| compound | system | method | remark | isotropic ⁶⁹Ga hyperfine coupling [MHz] | principal ⁶⁹Ga hyperfine value (smallest in size) [MHz] | principal ⁶⁹Ga hyperfine value (middle in size) [MHz] | principal ⁶⁹Ga hyperfine value (largest in size) [MHz] |
|---|---|---|---|---|---|---|---|
| InGaZnO₄ in the amorphous phase | Ga atom (neighbours O at 1.83, 1.84, 1.89 and 1.94 Å; nearest metal Ga at 2.95 Å; 4.51 Å from the defect) at an O vacancy (charge +1; the missing O was bonded to 2 In and 1 Zn; nearest metals In at 1.9 Å, In at 2.2 Å, Zn at 2.5 Å, Ga at 3.4 Å and Ga at 3.6 Å) | LAK on r²SCAN geometries | not checked against measurements; a learned potential made the glass; the isotropic part lacks core polarization; this form is never the stable one in HSE06 | 43.8 | 39.1 | 39.3 | 52.9 |
| Ga₂O₃ in the amorphous phase | Ga atom (neighbours O at 1.85, 1.88 and 1.89 Å; H at 2.06 Å; nearest metal Ga at 2.71 Å; 1.79 Å from the defect) with the most spin in its sphere at an O vacancy holding one H (charge 0; as H on metal; the missing O was bonded to 3 Ga; nearest metals Ga at 1.6 Å, Ga at 1.8 Å, Ga at 2.0 Å, Ga at 3.2 Å and Ga at 3.4 Å) | r2SCAN | not checked against measurements; a learned potential made the glass; this method's Ga and In couplings were 30 to 70% too small in two measured radicals; the isotropic part lacks core polarization; this form is never the stable one in HSE06 | 1254 | 1209 | 1211 | 1341 |
| amorphous oxide of Ga and Zn in the atomic ratio 5:1 | Ga atom (neighbours O at 1.84, 1.84, 1.86 and 1.92 Å; nearest metal Ga at 3.03 Å; 3.19 Å from the defect) at an O vacancy (charge +1; the missing O was bonded to 2 Ga and 1 Zn; nearest metals Ga at 1.8 Å, Ga at 2.1 Å, Zn at 2.4 Å, Ga at 2.8 Å and Ga at 3.2 Å) | HSE06 on r²SCAN geometries | not checked against measurements; a learned potential made the glass; this method's Ga and In couplings were 30 to 70% too small in two measured radicals; the isotropic part lacks core polarization; this form is never the stable one in HSE06 | 82.5 | 81.6 | 82.4 | 83.4 |